| formula | space group | system | method | remark | result |
|---|---|---|---|---|---|
| a shorted capacitor of tetragonal (P4mm) KNbO3 (001) between Ir-ended IrAl(001) electrodes | - | 17 cation planes thick, ending in KO, CsCl-type IrAl strained to fit the film, abrupt single-domain model | PBEsol with a finer k-mesh on r2SCAN+rVV10 geometries | the same calculation in HSE06 missed its lab check; the electrode is strained by up to 6.1%; sensitive to the k-mesh; carriers spilled into the film in r2SCAN+rVV10, so barriers and fields reflect a pinned band edge, not the interface | electron barrier Φ$_{e}$ at the interface with negative bound polarization charge 0.25 eV; electron injection barrier at the electrode to which the polarization points -0.20 eV; hole injection barrier at the electrode from which the polarization points away 1.29 eV; hole Schottky barrier height with polarization pointing toward the interface 1.74 eV |
| gaseous CrBr2 | - | name: chromium dibromide | ωB97M-V//ωB97X-D3(BJ) | spin-contaminated | Br 4p contribution to the orbital from which the electron is removed in vertical ionisation 55 %; Cr 3d contribution to the orbital from which the electron is removed in vertical ionisation 43 %; root-mean-square orbital radius r$_{rms}$ of the electron removed by vertical ionization 1.9 angstrom |
| polar Pca2₁ phase of Hf$_{0.5}$Zr$_{0.5}$O$_{2}$ with 6.25 cat.% Ce | - | (111) film at -2% biaxial strain, one quasi-random Hf15Zr15Ce2O64 cell, uniform polarization reversal with oxygen crossing the cation planes, through Pbcm | r2SCAN+rVV10 | - | volume per cation site at the transition state 32.67 Å^3; computed band gap (at the transition state) 2.4 eV |
| tantalum | Im$\bar{3}$m | $\mathrm{H_{i}}$ center, most stable site, H next to 4 Ta | r2SCAN | - | net Bader charge of hydrogen -0.70 e; V$_{Bader}$(H) 4.3 Å^3 |
| amorphous In-Ga-Zn-O (In:Ga:Zn = 3:2:1) | - | O atom (bonded to 3 In and 1 Ga; 2.52 Å from the defect) at interstitial H (charge -1; as H on metal; nearest metals Ga at 1.8 Å, In at 2.0 Å, Zn at 2.4 Å, In at 2.5 Å and Ga at 2.8 Å) | LAK on r2SCAN geometries | such values missed their lab check; a learned potential made the glass; usually not the lowest form at this charge; includes a lasting rearrangement of the glass | ¹⁷O QCC (C_Q) 2.02 MHz |
| cyclic C(CH$_{2}$CH$_{3}$)CH$_{2}$CH$_{2}$CHCHCH adsorbed on the Ru(10$\bar{1}$5) surface | - | - | rev-vdW-DF2 | this method missed its lab check | adsorption energy, with more negative values meaning stronger binding -3.17 eV; reaction energy of formation from gaseous CH$_{4}$ and gaseous H$_{2}$ 4.46 eV |
| MoO(HCl)(NH) on Mo/N-terminated β-Mo$_{2}$N(001) | - | - | rev-vdW-DF2 | some starts fell apart, so it may be short-lived | net QTAIM charge on the adsorbate -0.82 e; ΔΦ upon adsorption (1 adsorbate per 1.08 nm²) -0.46 eV; highest harmonic vibrational frequency of the adsorbate 3414 cm^-1 |
| cassiterite (tin dioxide) | - | $\mathrm{In_{Sn}}$ center, charge -1, atom: O with 2 Sn at 2.01 to 2.03 Å and 1 In at 2.15 Å, 2.1 Å from the defect | r2SCAN | - | O Bader charge q (ground state) -1.29 e; O Bader charge variation ΔQ with respect to the perfect lattice 0.00 e |
| tungsten | Im$\bar{3}$m | $\mathrm{V_{W}}$-$\mathrm{Sn_{W}}$ pair, in the lowest form on its migration path | r2SCAN | the same calculation in PBEsol missed its lab check | lowest eigenvalue of the elastic dipole tensor (positive for lattice expansion) -9.7 eV; intermediate eigenvalue of the elastic dipole tensor (positive for lattice expansion) -1.6 eV; highest principal component of the elastic dipole tensor, P$_{max}$ (positive for expansion of the host) -1.6 eV |
| fluorinated beta-Ga$_{2}$O$_{3}$(010), 11.6 F/nm² | - | reaction Ga* + 3 F* + 2 SiBr4(g) → Ga vacancy + GaFBr2(g) + 2 SiFBr3(g) at a top Ga atom (originally bonded to 3 F and 2 O), 1.37 nm² cell | r2SCAN+rVV10 | this method missed its lab check on which materials etch; the surface is metastable, as it has a lower form | ΔE$_{overall}$ per atom removed 2.79 eV |
| Mg/F co-substituted anatase TiO$_{2}$ with 1 Mg on the Ti sublattice and 2 F on the O sublattice per 16 f.u. | - | lowest arrangement found, stress-free, space group C2, the ideal anatase cell's axes a ≤ b | LDA | the same calculation in PBEsol on the r2SCAN+rVV10 structure missed its lab check | optical dielectric constant ε$_{opt}$ (E ∥ a) 6.40; ε$_{∞}$ (E ∥ b) 6.40; optical dielectric constant along the c axis 5.76 |
| low-density non-crystalline InGaZnO$_{4}$ (mass density 5.53 g/cm³) | - | Ga atom (bonded to 4 O; 3.87 Å from the defect) at an O vacancy holding one H (charge +1; as H on metal; the missing O was bonded to 1 In, 1 Ga and 1 Zn; nearest metals Zn at 1.9 Å, In at 2.1 Å, Ga at 2.7 Å, Zn at 3.4 Å and Zn at 3.4 Å) | r2SCAN | not checked against measurements; a learned potential made the glass; includes a lasting rearrangement of the glass; without the cell's charged background, about 0.2 eV higher per unit of positive charge; with the core hole its sign may differ | initial-state gallium 1s core-electron binding energy minus its mean value in the film without defects 0.44 eV; initial-state Ga 1s core-level binding energy shift relative to the same atom in the defect-free structure 0.30 eV |